Calculated properties

Formula, System, Functional, Remark, Result
amorphous ZrSiO4, "one H2O molecule, at one cell's bottleneck, in a ring of 4 Zr, 2 Si and 6 O atoms, centred 2.03 Å from the nearest atom of the undisturbed glass, closest contact H to O 1.63 Å", transition-state theory on r²SCAN+rVV10, "not checked against measurements; a learned potential made the glass; for the intact gas, which may also react with the glass; a lower path may be missing; uncertain by an order of magnitude or more; a real film may be far more permeable", decimal logarithm of the permeability P (mol m⁻¹ s⁻¹ Pa⁻¹) of that simulation cell in the dilute-gas limit at 200 °C -25.8; decimal logarithm of the permeability P (mol m⁻¹ s⁻¹ Pa⁻¹) of that simulation cell in the dilute-gas limit at 400 °C -22.9; decimal logarithm of the permeability P (mol m⁻¹ s⁻¹ Pa⁻¹) of that simulation cell in the dilute-gas limit at 900 °C -19.8
a-GeS2, "one Kr atom, diffusion bottleneck in a single cell, its center 1.94 Å from the closest atom of the guest-free glass, closest contact d(Kr–S) = 3.22 Å", transition-state theory on r²SCAN+rVV10, not checked against measurements; a learned potential made the glass; uncertain by an order of magnitude or more; a real film may be far more permeable, decimal logarithm of the permeability P (mol m⁻¹ s⁻¹ Pa⁻¹) of that simulation cell in the dilute-gas limit at 25 °C -31.4; decimal logarithm of the permeability P (mol m⁻¹ s⁻¹ Pa⁻¹) of that simulation cell in the dilute-gas limit at 200 °C -25.1; decimal logarithm of the permeability P (mol m⁻¹ s⁻¹ Pa⁻¹) of that simulation cell in the dilute-gas limit at 400 °C -21.8
a-GeSe2, one Xe atom, transition-state theory on r²SCAN+rVV10, "not checked against measurements; a learned potential made the glass; uncertain by an order of magnitude or more; a real film may be far more permeable; in some cells what the saddle joins is unconfirmed, or counted from a lower form of the glass, or the top is approximate, as no saddle converged", "log₁₀[P/(mol m⁻¹ s⁻¹ Pa⁻¹)] for the dilute gas at 25 °C, 5-cell median -35.4; log₁₀[P/(mol m⁻¹ s⁻¹ Pa⁻¹)] for the dilute gas at 200 °C, 5-cell median -27.5; log₁₀[P/(mol m⁻¹ s⁻¹ Pa⁻¹)] for the dilute gas at 400 °C, 5-cell median -23.5"
a-WO3, one Ar atom, transition-state theory on r²SCAN on r²SCAN+rVV10 geometries, "not checked against measurements; a learned potential made the glass; its cells are open ones, with large voids; uncertain by an order of magnitude or more; a real film may be far more permeable; in some cells one of the path's saddles is unconfirmed, so the barrier may be too low, or a lower path may be missing, or the top is approximate, as no saddle converged", "log₁₀[P/(mol m⁻¹ s⁻¹ Pa⁻¹)] for the dilute gas at 200 °C, 3-cell median -13.8; log₁₀[P/(mol m⁻¹ s⁻¹ Pa⁻¹)] for the dilute gas at 400 °C, 3-cell median -13.6"
a-As2Se3, "one CO molecule, diffusion bottleneck in a single cell, its center 2.27 Å from the closest atom of the guest-free glass, closest contact d(C–As) = 2.84 Å", transition-state theory on r²SCAN+rVV10, "not checked against measurements; a learned potential made the glass; one of the path's saddles is unconfirmed, so the barrier may be too low; a lower path may be missing; uncertain by an order of magnitude or more; a real film may be far more permeable", decimal logarithm of the permeability P (mol m⁻¹ s⁻¹ Pa⁻¹) of that simulation cell in the dilute-gas limit at 25 °C -27.3; decimal logarithm of the permeability P (mol m⁻¹ s⁻¹ Pa⁻¹) of that simulation cell in the dilute-gas limit at 200 °C -22.9; decimal logarithm of the permeability P (mol m⁻¹ s⁻¹ Pa⁻¹) of that simulation cell in the dilute-gas limit at 400 °C -20.6
silicon-rich hydrogenated amorphous silicon nitride (SiN:H) with 13% H (modelled as Si52N56H16), one H2 molecule, transition-state theory on PBE0-D3(BJ) on r²SCAN+rVV10 geometries, "not checked against measurements; the glass is a bond-switching model; uncertain by an order of magnitude or more; a real film may be far more permeable; in some cells what the saddle joins is unconfirmed, or a lower path may be missing, or the top is approximate, as no saddle converged", "log₁₀[P/(mol m⁻¹ s⁻¹ Pa⁻¹)] for the dilute gas at 25 °C, 5-cell median -39.4; log₁₀[P/(mol m⁻¹ s⁻¹ Pa⁻¹)] for the dilute gas at 200 °C, 5-cell median -29.8; log₁₀[P/(mol m⁻¹ s⁻¹ Pa⁻¹)] for the dilute gas at 400 °C, 5-cell median -24.9"